First-principles data

Al2ScY4 (No. 166) | DFT-r2SCAN | ρλ along the worst axis 21.8 ×10⁻¹⁶ Ω m² | transport spin polarization 13 %
Ba2RhIr (R3m) | r2SCAN+rVV10 | ρλ along the worst axis 145 ×10⁻¹⁶ Ω m² | transport spin polarization 17 %
V10Ge6N (P-31m) | DFT-r2SCAN | ρλ along the worst axis 38.9 ×10⁻¹⁶ Ω m² | transport spin polarization -7 %
TbPdSb2 (P4/nmm) | DFT-r2SCAN | ρλ along the worst axis 34.2 ×10⁻¹⁶ Ω m²
Ni2As (No. 36) | DFT-r2SCAN | ρλ along the worst axis 23.8 ×10⁻¹⁶ Ω m²
Sn2InLa5 (No. 140) | DFT-r2SCAN | ρλ along the worst axis 63.4 ×10⁻¹⁶ Ω m² | transport spin polarization 19 %
Ir8FeCr2 (No. 12) | DFT-r2SCAN | ρλ along the worst axis 19.2 ×10⁻¹⁶ Ω m²
Sr2Pt4CuAl3 (P-4m2) | DFT-r2SCAN | ρλ along the worst axis 29.9 ×10⁻¹⁶ Ω m²
GaScYGe (No. 38) | DFT-r2SCAN | ρλ along the worst axis 109 ×10⁻¹⁶ Ω m²
AlAg3Sr (No. 63) | DFT-r2SCAN | ρλ along the worst axis 29.5 ×10⁻¹⁶ Ω m²
Ni2Mn3Y (No. 65) | DFT-r2SCAN | ρλ along the worst axis 28.0 ×10⁻¹⁶ Ω m²
Ir4Ni2Hf2B (No. 139) | DFT-r2SCAN | ρλ along the worst axis 32.4 ×10⁻¹⁶ Ω m²
Al5Ga3Sr2 (No. 72) | DFT-r2SCAN | ρλ along the worst axis 68.1 ×10⁻¹⁶ Ω m²
Al2VTi3C2 (No. 156) | DFT-r2SCAN | ρλ along the worst axis 35.4 ×10⁻¹⁶ Ω m²
PtCuSbS2 (No. 36) | DFT-r2SCAN | ρλ along the worst axis 422 ×10⁻¹⁶ Ω m²
Ba4CdIn (P4/mmm) | DFT-r2SCAN | ρλ along the worst axis 123 ×10⁻¹⁶ Ω m² | transport spin polarization -10 %
In7Ni5Ca (No. 44) | DFT-r2SCAN | ρλ along the worst axis 20.9 ×10⁻¹⁶ Ω m²
Zr2MnGe2 (C2/m) | DFT-r2SCAN | ρλ along the worst axis 42.4 ×10⁻¹⁶ Ω m²
Au12Ag6Pt (No. 148) | DFT-r2SCAN | ρλ along the worst axis 12.3 ×10⁻¹⁶ Ω m²
tetragonal Mn3Ge | DFT-r2SCAN | ρλ along the worst axis 15.0 ×10⁻¹⁶ Ω m² | transport spin polarization -50 %
AlTc2Zr3 (No. 123) | DFT-r2SCAN | ρλ along the worst axis 27.2 ×10⁻¹⁶ Ω m²
Tl5Ca3 (No. 63) | DFT-r2SCAN | ρλ along the worst axis 28.0 ×10⁻¹⁶ Ω m²
Al3GaBa2 (No. 25) | DFT-r2SCAN | ρλ along the worst axis 142 ×10⁻¹⁶ Ω m² | transport spin polarization 19 %
Ga4Ir5Ca2 (No. 69) | DFT-r2SCAN | ρλ along the worst axis 34.3 ×10⁻¹⁶ Ω m²
Al2NiZr2 (No. 15) | DFT-r2SCAN | ρλ along the worst axis 28.6 ×10⁻¹⁶ Ω m²
Rh3Sr3P2 (No. 62) | DFT-r2SCAN | ρλ along the worst axis 61.8 ×10⁻¹⁶ Ω m²
Sn2Co2Th (No. 129) | DFT-r2SCAN | ρλ along the worst axis 34.5 ×10⁻¹⁶ Ω m²
PtCaSi (No. 62) | DFT-r2SCAN | ρλ along the worst axis 21.8 ×10⁻¹⁶ Ω m²
Ni3YAs2 (No. 164) | DFT-r2SCAN | ρλ along the worst axis 15.0 ×10⁻¹⁶ Ω m²
Al5Pt4Sr2 (No. 69) | DFT-r2SCAN | ρλ along the worst axis 32.0 ×10⁻¹⁶ Ω m²
Rh2YP2 (No. 129) | DFT-r2SCAN | ρλ along the worst axis 26.7 ×10⁻¹⁶ Ω m²
NiPd5As4 (C2/m) | DFT-r2SCAN | ρλ along the worst axis 18.7 ×10⁻¹⁶ Ω m²